Computed values

Calculations on Hf₂NbC₂N (Imm2) with r²SCAN+SOC yield a density of states within about 0.2 eV of the Fermi energy of 0.275 states/eV per atom.